Calculated properties

* W(110) bearing 3.5 terrace F per nm², etch step *WOF3 + *F → WOF4(g) (the W is an adatom, and takes F from the terrace), periodic surface cell, 1.13 nm² in area: rev-vdW-DF2//r2SCAN+rVV10 (remark: not checked against measurements; a higher saddle may lie on the way) E$_a$ 0.97 eV, E$_a$,reverse relative to an intermediate 0.21 eV, E$_a$,overall (largest rise from any state to a later one, incl. desorption) 3.72 eV
* 3C-carborundum, lithium interstitial migration, path: the lowest for long-range travel, charge +1: HSE06 hybrid DFT (remark: not checked against measurements) minimum eigenvalue of ΔP$_{ij}$ = P$_{ij}$(saddle) − ⟨P$_{ij}$(ground state)⟩, averaged over orientations, P being the elastic dipole tensor (positive for expansion) -4.2 eV, intermediate principal value of the saddle-point elastic dipole tensor relative to the orientation-averaged ground state (positive = expansive) 5.4 eV, highest principal value of the activation elastic dipole tensor (saddle point minus orientation-averaged ground state, positive for expansion) 5.4 eV
* dissociation of adsorbed SiClI$_2$ into adsorbed SiI$_2$ and Cl on the Co/Si-terminated CoSi(100) surface: harmonic transition-state theory on RPBE//rev-vdW-DF2 log10 k$_f$(200 °C) in s⁻¹ 6.6, log10 k$_f$(300 °C) in s⁻¹ 7.6, log10 k$_f$(400 °C) in s⁻¹ 8.4, log₁₀(k_−1/s⁻¹), reverse step, per site with θ = 1 for each reacting adsorbate, T = 300 °C 7.2
* gas-phase dissociative electron attachment e⁻ + WPhF5 → WPhF4 + F⁻: PBE0-D3(BJ)//ωB97X-D3(BJ) (remark: not checked against measurements) minimum energy thermochemically required for the reaction at 0 K 0.79 eV
* bare amorphous InGaZnO4, O atom (bonded to Mo, and to Ga of the surface) of intact adsorbed MoO2Cl2, coverage 0.86 per nm²: r2SCAN ΔSCF on r2SCAN+rVV10 geometries (remark: its lab check passed, but had no case like this; one small patch, and a learned potential made the glass; partly dissociated, with a bond stretched by over 18%; at best metastable, as a reacted form is lower) initial-state term of ΔE$_B$(O 1s) relative to the substrate line 1.42 eV
* gas-phase dissociative ionization e⁻ + GeCl2(py) → GeCl2⁺ + pyridine + 2 e⁻, py: pyridine: r2SCAN-D4//ωB97X-D3(BJ) (remark: not checked against measurements) minimum energy thermochemically required for the reaction at 0 K 11.02 eV
* N + Br system (two neutral atoms in free space), lowest electronic state found, head-on collision, vs. center-of-mass energy: scalar-relativistic MP2 (remark: not checked against measurements; less sure, as one determinant describes the pair poorly) minimum interatomic separation R$_{min}$ in a collision at 1000 eV 0.3987 Å, minimum interatomic separation R$_{min}$ in a collision at 3000 eV 0.2519 Å
* SiClI$_2$ adsorbate on Ru/Si-terminated RuSi(110) in the CsCl structure: rev-vdW-DF2 Bader charge on the adsorbate (net) 0.01 e, Δφ on adsorption at 0.97 nm² per adsorbate -0.20 eV, highest-frequency harmonic mode of the adsorbate 520 cm⁻¹